First-principles data

Task: estimate the PBE result for the (100) surface of Th in Fm-3m.
Answer: E_vac − E_F 3.41 eV
When Th (Fm-3m) is measured, the work function is 3.4 eV (value at 0 K).

Task: estimate the r²SCAN result for Ba2 Pd2 Sn1 (100) in C2/c, No. 15.
Answer: E_vac − E_F 2.05 eV

Task: estimate the PBE result for the (10-11) surface of CeB2 in P6/mmm.
Answer: E_vac − E_F 2.68 eV

Q: What does r²SCAN+rVV10 give for Ba1 Bi1 Pd1 Sr1 (110) in F-43m, No. 216?
A: The E_vac − E_F is 2.54 eV.

Task: estimate the r²SCAN+rVV10 result for NiAs-type palladium antimonide (10-10).
Answer: E_vac − E_F 4.74 eV

Task: estimate the r²SCAN result for the (111) surface of fcc La in Fm-3m.
Answer: E_vac − E_F 3.23 eV
In the lab, La (P63/mmc) shows a work function of 3.3 eV (value at 0 K).

Q: What does r²SCAN+rVV10 give for the (001) surface of Ba2Zn in I4/mmm?
A: The E_vac − E_F is 2.68 eV.

Task: estimate the r²SCAN+rVV10 result for Ba1 Pt1 Zn1 (001) in P4/nmm, No. 129.
Answer: E_vac − E_F 2.13 eV